[DFT (PBEsol)] Pd-Pt-Ni compound Pd4PtNi5 in C2/m, No. 12: Pd-site bond length averaged over the 12 nearest neighbours = 2.626 Å
[r2SCAN meta-GGA] calcium palladium arsenide (Ca2Pd3As) in R-3m, No. 166, on the lattice of Ca2Ni3As: mean nearest-neighbour distance = 2.680 Å, Pd-site bond length averaged over the 6 nearest neighbours = 2.575 Å
[r2SCAN meta-GGA] Zr4Mo4SiGe3 in Pm, No. 6: N(E) within ~0.4 eV of EF = 0.439 states/eV per atom, Hill-averaged shear modulus GH = 99.04 GPa, Young's modulus (Voigt–Reuss–Hill average) = 251.2 GPa, ν (Hill average) = 0.268, polycrystalline P-wave velocity = 6.269 km s⁻¹, vt (polycrystal) = 3.529 km s⁻¹
[PET-OMat-S (machine-learned potential)] Y-Li-Ga compound YLi2Ga2 in I4/mmm, No. 139: frequency of the lowest Γ-point optical mode (negative values denote imaginary frequencies) = 37.69 cm^-1
[r2SCAN meta-GGA] Pt4AuZn3 in I4/mmm: calculated density = 16.44 g/cm³, mean nearest-neighbour distance = 2.680 Å, a-axis lattice constant = 4.030 Å, c = 14.60 Å, Au-site bond length averaged over the 12 nearest neighbours = 2.814 Å
[HSE06 hybrid DFT] Nb-Ta-Mo compound Nb4Ta3Mo2 in P-3m1, No. 164 (remark: without LO-TO splitting): ω_max(Γ) = 218 cm^-1
[r2SCAN meta-GGA] nickel carbide in P6322, No. 182, +2.25% biaxial strain in the (10-10) plane, other dimensions held: N(E) within ~0.2 eV of EF = 0.632 states/eV per atom, mean biaxial stress (tension positive) = 9.928 GPa
[HSE06+D3] C7H6FN3O4S2 in P1, +2.4% biaxial strain in the (001) plane (remark: doubtful): CBM effective mass = 7.35 m₀
[AM05] Hg3Cd5S7Se in P3m1, No. 156: cell volume per atom = 25.9 A^3/atom
[r2SCAN+rVV10] C12H16CdN2S8 in C2/m, -0.8% biaxial strain in the (010) plane: energy difference ΔE with respect to the unstrained lattice = 0.190 meV/atom, mean biaxial stress (tension positive) = -0.265 GPa
[vdW-DF3-opt2] AlB2-type MgB2 in P6/mmm: θD^el = 1052 K; vs measured: Debye temperature = 920 K (calorimetric, effective value from 300 K specific heat)
[HSE06 hybrid DFT] Ta-Co-Ni-Al compound TaCoNiAl5 in Pmm2, No. 25: N(E) within ~0.2 eV of EF = 0.306 states/eV per atom, Hill-averaged shear modulus GH = 78.05 GPa, Young's modulus (Voigt–Reuss–Hill average) = 199.0 GPa, ν (Hill average) = 0.275, polycrystalline P-wave velocity = 6.214 km s⁻¹, vt (polycrystal) = 3.463 km s⁻¹
[B1WC] In4GeP2Te in I-42m, No. 121: calculated band gap Eg = 0.56 eV
[WC] barium scandium niobium oxide (Ba2ScNbO6) in Amm2, No. 38: calculated Eg (direct) = 1.483 eV
[SevenNet-l3i5 (machine-learned potential)] Au-Ag-Sn compound Au3AgSn3 in Cm, No. 8, -1% biaxial strain in the (100) plane: energy difference ΔE with respect to the unstrained lattice = 0.576 meV/atom, mean biaxial stress (tension positive) = -0.398 GPa
[PET-OMat-S (machine-learned potential)] nickel in Pm-3n, No. 223 (remark: doubtful: the cell is unstable against strain in DFT): elastic modulus C11 = 377.2 GPa, elastic modulus C12 = 104.6 GPa, elastic modulus C44 = -24.73 GPa